Simulation summary

## Ta3VOs4Ir4Zn4 in P-43m
DFT (r2SCAN) results
bulk modulus: 279 GPa

## MnAg3In2 in Pm
DFT (r2SCAN) results
bulk modulus: 82 GPa

## pyrochlore O3W
r2SCAN+U results
bulk modulus: 138 GPa
measured: O3W (P21/c): bulk modulus = 27 GPa

## C3Ga8N4 in R-3m
DFT (r2SCAN) results
bulk modulus: 161 GPa

## FeLiO7Sb2 in C222_1
r2SCAN+U results
bulk modulus: 193 GPa

## Cl5OTe7W in Pcca
r2SCAN+rVV10 results
bulk modulus: 25 GPa

## HfMoO10V2 in Pc
r2SCAN+rVV10 results
bulk modulus: 42 GPa

## Mg10O13V2 in P-1
DFT (r2SCAN) results
bulk modulus: 162 GPa

## Hf12N13 in R-3
DFT-PBEsol results
bulk modulus: 266 GPa

## FeSi2Zr in Pbam
DFT (r2SCAN) results
bulk modulus: 142 GPa

## ZrP2 in I4/mcm
DFT (r2SCAN) results
bulk modulus: 134 GPa

## Ni2O7Y2 in Imma
DFT (r2SCAN) results
bulk modulus: 207 GPa

## Co24Se50Ta in P-3m1
r2SCAN+rVV10 results
bulk modulus: 62 GPa

## GaMo5OsSi in P4mm
DFT-PBEsol results
bulk modulus: 254 GPa

## MnPZr in Pnma
DFT (r2SCAN) results
bulk modulus: 159 GPa

## CuMnS2 in Pna2_1
DFT (r2SCAN) results
bulk modulus: 73 GPa